Formula	Space group	Theory	Energy spacing of the two uppermost valence bands [eV]
C16H11BrCl2O2	P-1	r2SCAN+rVV10	0.16